Within DFT-r2SCAN, Cd2(AsO4)F [C2/c] is found to have a formation energy from the elements of -1.67 eV atom⁻¹. GdI3·9H2O [Pmmn] was studied in r2SCAN+rVV10, where its formation energy from the elements equals -1.19 eV atom⁻¹. Ni5InSe8 [F-43m] was studied in DFT-r2SCAN, where its formation energy from the elements equals -0.37 eV atom⁻¹. Within DFT-r2SCAN, Ca3Ir2In3 [Pnma] is found to have a formation energy from the elements of -0.54 eV atom⁻¹. BaAgZnSn2 [I-4m2] was studied in DFT-r2SCAN, where its formation energy from the elements equals -0.44 eV atom⁻¹. Within DFT-r2SCAN, Sc3Ge2 [R-3] is found to have a formation energy from the elements of -0.85 eV atom⁻¹. Na2Ni2TeO6 [C2/m] was studied in r2SCAN+U, where its formation energy from the elements equals -1.55 eV atom⁻¹. Within DFT-r2SCAN, Zr2TcRu [Fm-3m] is found to have a formation energy from the elements of -0.59 eV atom⁻¹. Within DFT-r2SCAN, LiBe2AlSe4 [I-42m] is found to have a formation energy from the elements of -1.05 eV atom⁻¹. Within r2SCAN+rVV10, VBr4F6 [P21/c] is found to have a formation energy from the elements of -1.75 eV atom⁻¹. Within r2SCAN+rVV10, CLYB [R-3m] is found to have a formation energy from the elements of -2.09 eV atom⁻¹. Cs2AcPu3O12 [C2/m] was studied in DFT-r2SCAN, where its formation energy from the elements equals -2.75 eV atom⁻¹. Within r2SCAN+rVV10, Cs2AgGdBr6 [Fm-3m] is found to have a formation energy from the elements of -1.81 eV atom⁻¹. Within DFT-r2SCAN, Y6SnS4 [Cmcm] is found to have a formation energy from the elements of -1.85 eV atom⁻¹. Within DFT-r2SCAN, Zr3Mn2Fe [P4/mmm] is found to have a formation energy from the elements of -0.02 eV atom⁻¹. Within DFT-r2SCAN, BiSnF5 [Cm] is found to have a formation energy from the elements of -2.46 eV atom⁻¹. Within r2SCAN+rVV10, Ba6GeP2 [C2/m] is found to have a formation energy from the elements of -0.82 eV atom⁻¹. Within r2SCAN+rVV10, RbTa2Se4 [C2/m] is found to have a formation energy from the elements of -1.05 eV atom⁻¹. Within DFT-r2SCAN, ScPd5Al [P4/mmm] is found to have a formation energy from the elements of -0.78 eV atom⁻¹. Within DFT-r2SCAN, HfIrCuSn [F-43m] is found to have a formation energy from the elements of -0.49 eV atom⁻¹. MoMnAlC [P-3m1] was studied in DFT-r2SCAN, where its formation energy from the elements equals -0.19 eV atom⁻¹. FeIrSi [Pnma] was studied in DFT-r2SCAN, where its formation energy from the elements equals -0.41 eV atom⁻¹. Within DFT-r2SCAN, delafossite AgScO2 [R-3m] is found to have a formation energy from the elements of -2.50 eV atom⁻¹. ZrTi2NiPd3As4 [Pm] was studied in DFT-r2SCAN, where its formation energy from the elements equals -0.78 eV atom⁻¹.